DFT results

crystal  space group  theory  direct-transition absorption coefficient α(589 nm) [per μm]  theoretical maximum power conversion efficiency of a 0.5 μm thick solar cell from direct absorption [%]
cubic perovskite lead metagermanate  -  r2SCAN shifted to the HSE06 gap  0.00  0.5
Cs2OsCl6  Fm-3m  r2SCAN+rVV10 shifted to the HSE06 gap  0.00  10.1
Na2HgI4  #227  r2SCAN+rVV10 shifted to the HSE06 gap  0.00  16.4
PtSi64  #215  r2SCAN shifted to the HSE06 gap  3.1  10.7
pyrochlore Tm2Mn2O7  -  r2SCAN+U shifted to the HSE06 gap  0.00  7.0
K4Np3MoO12  Im-3m  r2SCAN shifted to the HSE06 gap  0.00  13.3
Fr2PuBr6  Fm-3m  r2SCAN+rVV10 shifted to the HSE06 gap  0.00  7.5
LiLaNiSn  F-43m  r2SCAN shifted to the HSE06 gap  58  12.9
Ba2Ge  #225  r2SCAN shifted to the HSE06 gap  42  7.3
ordered Cd0.75Zn0.25Te  #215  r2SCAN shifted to the HSE06 gap+SOC  3.5  29.4
skutterudite iridium triarsenide  -  r2SCAN shifted to the HSE06 gap  5.2  22.1
Fr2AgBiCl6  #225  r2SCAN shifted to the HSE06 gap+SOC  0.00  5.0
calcium phosphide  #206  r2SCAN+rVV10 shifted to the HSE06 gap  0.00  8.8